{"compound": "α-gallium(III) phosphate", "system": "(0001) biaxial strain, ε = +0.75%", "method": "DFT-PBE", "remark": "doubtful: the differences between the cells may be largely numerical noise or rounding", "mean electron mass [m_e]": 0.52}
{"compound": "AlBN₂", "space_group": "P3m1", "system": "under 20 GPa pressure", "method": "DFT (LDA)", "mean electron mass [m_e]": 0.65}
{"compound": "AgCdVO4", "space_group": "Pnma", "system": "-3.6% uniaxial strain along [001], other dimensions held", "method": "PBE+U", "mean electron mass [m_e]": 0.93}
{"compound": "Sb₂SSeI₂", "space_group": "Pmn2₁", "system": "uniaxial strain ∥ [010]: +2.4%, transverse dimensions constant", "method": "PBE+D4", "mean electron mass [m_e]": 0.31}
{"compound": "Pb₃ZrTi₂O₉", "space_group": "Pmm2", "system": "(100) biaxial strain, ε = -1%", "method": "DFT-PBEsol", "remark": "doubtful", "mean electron mass [m_e]": 1.03}
{"compound": "scandium orthoaluminate", "space_group": "R32", "system": "uniaxial strain ∥ [0001]: +2%, transverse dimensions constant", "method": "vdW-DF", "mean electron mass [m_e]": 1.97}
{"compound": "Li₂MgSi₂O₆", "space_group": "R-3", "system": "under 3 GPa pressure", "method": "DFT-PBE", "mean electron mass [m_e]": 0.45}
{"compound": "CsPbClBr₂", "space_group": "P4/mmm", "system": "-1.5% axial strain in the [100] direction", "method": "DFT-PBE", "mean electron mass [m_e]": 0.23}
{"compound": "MgCdIn₄S₈", "space_group": "F-43m", "method": "DFT-PBE", "mean electron mass [m_e]": 0.13}
{"compound": "CdZnSeTe", "space_group": "P3m1", "system": "+2.25% biaxial strain in the (11-20) plane, other dimensions held", "method": "DFT (LDA)", "mean electron mass [m_e]": 0.06}
{"compound": "ScBi₂AlO₆", "space_group": "R3", "method": "MS2", "mean electron mass [m_e]": 1.10}
{"compound": "Sc₂Al₃B₃N₈", "space_group": "Pm", "system": "under 2 GPa pressure", "method": "DFT-PBEsol", "mean electron mass [m_e]": 1.18}
{"compound": "Pb2ScTaO6", "space_group": "P4/mmm", "method": "DFT-PBE", "remark": "doubtful", "mean electron mass [m_e]": 0.46}
{"compound": "LuScSi2O7", "space_group": "C2", "system": "+3.6% biaxial strain in the (100) plane, other dimensions held", "method": "optB88-vdW", "mean electron mass [m_e]": 2.55}
{"compound": "ZrGeO4", "space_group": "P21212", "method": "DFT-PBE", "mean electron mass [m_e]": 0.51}
{"compound": "iodine(III) fluoride", "space_group": "Cmc2₁", "system": "applied [001]–[010] shear of +4.5%", "method": "rev-vdW-DF2", "mean electron mass [m_e]": 3.06}